First-principles data

Cd_Pt (next to 3 Pt and 3 Te) in Pt2Te3 (R-3m) (1 in 16) was studied in r2SCAN, where its density of states within about 0.4 eV of the Fermi level equals 0.322 states/eV per atom.

Within HSE03, a (100)-oriented zirconium monosulfide surface (P4/nmm) (16.1 Å film) is found to have a density of states within about 0.2 eV of the Fermi level of 0.434 states/eV per atom.

Neutral Vac_S (6-fold site) in Mg6CrS8 (Fm-3m) (30-atom cell) was studied in PBEsol+DMFT, where its largest lasting moment of a d shell in the paramagnet equals 3.197 μB and its largest instantaneous moment of a d shell equals 3.400 μB.

Within LDA, a two-dimensional (2D) nanosheet of ZrS2IBr (P-1) (2 layers) is found to have a theoretical smallest direct gap of 1.308 eV.

Within rev-vdW-DF2, a (11-20)-oriented AlBiS2 surface (R-3m) (10.5 Å film) (remark: doubtful: it includes the strain energy of another functional's geometry) is found to have a surface energy of 0.61 J/m2.

P_Se (site 2 of 2) in a sheet of Mo2SSe2Te (1 in 12) was studied in r2SCAN+D3(BJ)-ATM, where its substitution energy equals 1.50 eV.

Within MACE-MPA-0+D3(BJ) (machine-learned potential), WMoS3Se (Cm) is found to have a volume of 18.4 Å³/atom.

Within HLE17, a (11-20)-oriented KScSeTe surface (R3m) (8.2 Å film) is found to have a theoretical band gap of 1.67 eV.